Simulation summary

* Ba3GeO (Pm-3m): PBEsol softest optical mode frequency at q = 0 (negative if unstable) 20.73 cm⁻¹